Relaxed structures from a DFT study of P on Si's site next to interstitial H in ZrSiO4 (I41/amd)

They can include metastable forms, forms that only their symmetry keeps from distorting, and reference structures, such as a clean host or a free molecule. Many lattices were held, and may come from another functional. Learned potentials proposed many of the starting structures, and made any amorphous part.

A supercell with the defect (1 H, 120 O, 1 P, 29 Si and 30 Zr atoms, charge -2), relaxed in r2SCAN:
181
Lattice="-9.9342 3.3114 -8.982 3.3114 9.9342 8.982 9.9342 -3.3114 -8.982" pbc="T T T"
O 0.01 0.45 -16.796
Si 0.035 1.679 -15.737
O 1.247 1.662 -14.66
O -1.178 1.774 -14.677
Zr -3.27 1.688 -14.286
O 3.312 -0.428 -13.784
O 0.029 3.761 -13.147
Zr -0.024 1.668 -12.735
O -2.072 1.744 -12.312
O 2.095 1.655 -12.303
O -4.59 1.871 -12.337
O 2.096 4.977 -11.667
Si -3.361 1.429 -11.319
Zr 6.612 -1.657 -11.228
Si 3.314 1.651 -11.231
Zr 0.002 4.954 -11.244
O -0.033 0.435 -10.812
O -6.664 2.897 -10.784
O 0.031 2.867 -10.814
O 3.315 0.431 -10.158
O -3.338 2.769 -10.202
O 3.318 2.87 -10.157
O 3.319 7.059 -10.157
Zr -3.316 4.857 -9.769
Si 6.624 1.649 -9.719
Si -0.001 1.652 -9.736
Zr 3.307 4.964 -9.743
O -1.227 4.892 -9.357
O 5.393 -1.652 -9.324
O 7.839 -1.652 -9.321
O 1.221 4.922 -9.347
O -5.405 4.954 -9.314
O 5.384 4.979 -9.278
O 1.229 1.633 -8.675
O 1.241 8.276 -8.674
O 5.402 1.647 -8.649
O -1.204 1.668 -8.647
Si 6.613 -1.666 -8.251
Zr -3.307 1.65 -8.251
Si -0.008 4.919 -8.283
Zr 3.307 1.646 -8.237
Si -6.618 4.973 -8.235
Zr 3.318 8.276 -8.237
O 3.312 -0.444 -7.814
O -3.321 3.738 -7.824
O 3.323 3.735 -7.812
O -3.306 6.173 -7.817
O 3.323 6.169 -7.826
O -0.019 6.174 -7.293
O 6.626 -0.426 -7.195
O 0.005 3.724 -7.196
O -6.624 3.757 -7.159
O -6.604 6.194 -7.164
O 6.535 3.746 -7.096
O 6.564 6.195 -7.099
Zr -0.008 1.677 -6.724
Zr 6.623 1.663 -6.729
Si -3.316 4.96 -6.747
Si 3.315 4.959 -6.742
Zr 0.067 8.218 -6.646
O 2.181 8.229 -6.392
O 4.526 1.646 -6.307
O -4.54 1.664 -6.29
O -2.092 1.66 -6.298
O 2.092 1.658 -6.325
O 8.725 1.657 -6.311
O -4.513 8.272 -6.281
O -2.082 8.317 -6.309
O 4.569 8.287 -6.288
O 2.102 4.939 -5.677
O -4.534 4.966 -5.668
O -2.107 4.955 -5.67
O 4.52 4.98 -5.649
O 8.695 4.953 -5.625
Zr 0.004 5.091 -5.282
Si -3.313 1.659 -5.232
Si 3.3 1.663 -5.243
Si 9.947 1.662 -5.244
Zr -6.615 4.97 -5.233
Zr 6.601 4.974 -5.194
Si -3.279 8.291 -5.21
Si 3.321 8.28 -5.247
O 0.116 6.997 -5.017
O 0.524 9.617 -4.955
O 6.643 0.468 -4.866
O 0.004 0.426 -4.804
O 0.003 2.87 -4.824
O 6.616 2.885 -4.789
O -6.607 7.062 -4.812
O 6.615 7.063 -4.785
H -1.108 8.549 -4.288
O 3.269 0.448 -4.171
O -3.317 2.876 -4.154
O 3.314 2.879 -4.166
O 9.931 2.879 -4.166
O 3.291 7.071 -4.162
O 3.313 9.511 -4.188
O -3.273 7.071 -4.135
O -3.305 9.508 -4.127
Si 6.619 1.641 -3.75
Si -0.003 1.668 -3.751
Zr -3.29 4.981 -3.741
Zr 3.285 4.974 -3.746
Zr 9.927 4.965 -3.712
Si -6.605 8.283 -3.74
Si 6.594 8.288 -3.725
P -0.17 9.159 -3.478
O -5.394 4.968 -3.316
O -1.226 5.016 -3.304
O 1.233 4.971 -3.306
O 5.39 4.962 -3.303
O 7.832 4.958 -3.292
O -1.225 1.649 -2.675
O 5.394 1.626 -2.685
O 7.841 1.625 -2.688
O 1.213 1.665 -2.666
O -5.401 8.279 -2.655
O 5.365 8.29 -2.664
O 7.819 8.279 -2.659
O 1.096 8.404 -2.716
Si 0.006 4.996 -2.25
O -1.237 8.295 -2.306
Zr 3.214 8.292 -2.275
Zr 3.305 1.66 -2.247
Si 6.608 4.934 -2.223
Zr -3.277 8.278 -2.161
O -3.303 3.746 -1.815
O 9.932 3.738 -1.812
O 3.321 3.753 -1.815
O -3.329 6.184 -1.796
O 3.299 6.198 -1.818
O 9.933 6.18 -1.814
O -3.28 10.389 -1.797
O 6.611 3.702 -1.174
O -0.016 3.751 -1.194
O 6.607 6.167 -1.167
O 0.047 6.167 -1.122
O 0.017 10.359 -1.014
Zr -0.002 1.665 -0.763
Zr 6.593 8.264 -0.753
Si 3.323 4.976 -0.745
Si 9.934 4.959 -0.729
Si -3.311 11.611 -0.734
Zr -0.037 8.255 -0.647
O 2.094 1.673 -0.323
O 2.086 8.265 -0.336
O 4.516 8.293 -0.328
O -2.119 8.247 -0.152
O -2.091 4.982 0.336
O 2.108 4.961 0.334
O 4.541 4.976 0.331
O 8.701 4.966 0.312
O -4.533 11.59 0.336
O -2.107 11.605 0.355
Zr 0.015 4.966 0.744
Si 3.302 8.284 0.744
Zr 6.655 4.942 0.759
Si -3.376 8.281 0.826
O 0.039 2.887 1.142
O 0.01 7.037 1.243
O 6.599 7.052 1.158
O 0 9.495 1.257
O 3.304 7.063 1.82
O 9.924 7.063 1.797
O 3.29 9.498 1.824
Zr 3.338 4.971 2.249
Si 6.623 8.264 2.236
Si -0.009 8.268 2.301
Zr -3.304 11.598 2.262
O 1.238 4.961 2.675
O 5.404 8.278 3.311
O 7.85 8.251 3.295
O 1.214 8.265 3.365
Zr 3.314 8.285 3.747
O 3.327 6.189 4.166
O -0.01 10.371 4.824
Zr 6.634 8.297 5.236
O 2.089 8.277 5.679
O 4.529 8.276 5.663
Si 3.316 8.282 6.739
O 3.324 9.505 7.806
